Computed values

compound & space group & case & lab value & method & remark & CBM effective mass [m0] \\
\hline
Sr2HfZrO6 & Pmm2 & - & - & PBE & - & 0.58 \\
Hf3ZrS6Se2 & Pm & +1.5% biaxial strain in the (001) plane & - & PBE+D3(BJ) & - & 0.54 \\
Janus SnSSe & P3m1 & - & - & LDA & - & 0.29 \\
ordered Ba$_2$Mg$_{0.5}$Zn$_{0.5}$As$_2$ & I222 & -0.75% biaxial strain parallel to (001) & - & PBE & - & 0.36 \\
Sc$_2$InN$_3$ & P-3m1 & lattice parameters set to Sc$_2$GaN$_3$ values & - & r2SCAN & - & 0.53 \\
wolframite-type ScTaO$_4$ & - & uniaxial strain ∥ [001]: +1.5% & - & PBE & doubtful & 2.01 \\
rock-salt MgO & - & - & - & PBE & - & 0.35 \\
gamma-TaNO & - & - & - & SCAN & - & 1.20 \\
ordered Zn$_2$Ge$_{0.5}$Si$_{0.5}$O$_4$ & I-4 & [001], [100] shear strain component = +1.2% & - & LDA & - & 0.30 \\
Al3GaO6 & R3 & +2% biaxial strain in the (0001) plane & - & PBE+D2 & - & 0.36 \\
Si$_2$CO$_6$ & C222 & - & - & r2SCAN+rVV10 & - & 0.53 \\
HfZrSiGeO8 & Cm & - & - & PBE & doubtful & 1.03 \\
ordered SnGe$_{0.5}$Si$_{1.5}$N$_4$ & Pm & uniaxial strain ∥ [001]: -2.4% & - & PBE & - & 0.33 \\
Y$_2$Sc$_2$InN$_5$ & C2/m & - & - & r2SCAN & - & 0.37 \\
hexagonal LiZnSb & P6$_3$mc & pressure: 1.5 GPa & - & r2SCAN & doubtful & 0.14 \\
ZnMnO3 & I4/mcm & - & - & PBEsol & doubtful: the gap is so narrow that the bands may be inverted & 0.48 \\
Hf$_2$ZrSSe$_5$ & P3m1 & - & - & PBE+D3(BJ) & doubtful: the gap is so narrow that the bands may be inverted & 0.49 \\
α-cristobalite SiO$_2$ & - & pressure: 10 GPa & SiO2 (amorphous): electron mass 0.5 m_e (film, tunnelling effective mass, thermally grown thin oxide, Fowler-Nordheim tunnelling) & LDA & - & 0.46 \\
PbCaZr2O6 & P4/mmm & - & - & PBE & doubtful & 0.71 \\
KGaSiO$_4$ & P6$_3$ & - & - & WC & - & 0.48 \\
Cs4ZnHgCl8 & Pm & - & - & vdW-DF-cx & - & 0.82 \\
Ca6TiO8 & Fm-3m & - & - & PBE & - & 1.31 \\
perovskite KNiF$_3$ & - & uniaxial strain ∥ [110]: -1.2% & - & PBE & doubtful & 2.29 \\
BiNbO4 & Pmn21 & - & - & PBE & - & 1.85 \\
Pb2ZrTiO6 & I4mm & -0.8% biaxial strain in the (001) plane & - & PBEsol & doubtful & 0.82 \\
YScAl$_2$N$_4$ & Pmm2 & -2.25% biaxial strain parallel to (100) & - & PW91 & - & 0.35 \\
AlB$_7$N$_8$ & Cm & - & - & PBE+D3(BJ) & doubtful & 0.94 \\
ordered Zr$_{0.25}$Ti$_{0.75}$O$_2$ & Immm & under biaxial strain of +2% in the (001) plane, other dimensions fixed & - & GFN1-xTB (tight binding) & doubtful & 1.64 \\
ordered ZnGe$_{0.5}$Si$_{0.5}$N$_2$ & Pc & - & - & PBE+D3(BJ) & - & 0.27 \\
MgZnSi2N4 & Pc & - & - & r2SCAN+rVV10 & - & 0.35 \\
InCu$_7$O$_4$ & C2/m & under biaxial strain of +3.6% in the (001) plane, other dimensions fixed & - & optB88-vdW & - & 1.00 \\
B$_2$NP & Pmm2 & - & - & mBJ & - & 0.76 \\